HSE run on Ta2W2Al (space group I4/mmm) finished: electronic density of states near the Fermi level (within about 0.2 eV) = 0.592 states/eV per atom
r²SCAN+SOC run on In2Al2AsSb3 (space group P-4m2) finished: atomic volume = 31 Å3/atom